Computed values

Calculations on monoclinic AlGaInP<sub>3</sub> [No. 8] with GFN1-xTB (tight binding) (remark: without LO-TO splitting) yield a highest zone-center phonon of 395 cm⁻¹.
With DFT-PBEsol, we obtain for PdNi2 [Immm] (remark: without LO-TO splitting) a highest zone-center phonon of 241 cm⁻¹.